compound & symmetry & functional & highest magnetic moment on any atom [Bohr magnetons] & magnetisation μ0M [T] & magnetic energy difference ΔE = E_other − EFM (lowest-energy other order) [meV per magnetic atom] \\
\hline
MgFe2RuO6 & R3 & r2SCAN meta-GGA & 3.77 & 0.23 & -159 \\
V3SiO6 & I4_1/amd & r2SCAN+U & 1.69 & 0.00 & -138 \\